Calculated properties

compound  system  method  remark  log10 of the net rate per site in s⁻¹ at 150 °C, ignoring competing reactions  log10 of the net rate per site in s⁻¹ at 250 °C, ignoring competing reactions  log10 of the net rate per site in s⁻¹ at 350 °C, ignoring competing reactions
amorphous HfO₂ with 6.7 OH/nm²  reaction [C5H7O2]* + Hf(MeCp)2Me2 → Me* + [C5H7O2]Hf(MeCp)2Me* (Hf(MeCp)2Me2 = dimethylbis(methylcyclopentadienyl)hafnium) at a full inhibitor layer of acetylacetone (enol) (bound by Hacac + OH* → C5H7O2* + H2O; 3.3 per nm²), 1.19 nm² cell, gas at 10 Pa  transition-state theory on rev-vdW-DF2//r2SCAN+rVV10  not checked against measurements; from a constrained structure, not a true saddle; one patch of a glass that a learned potential made; the final products' energy is unknown; with estimated vibrations  -32.1  -26.6  -22.8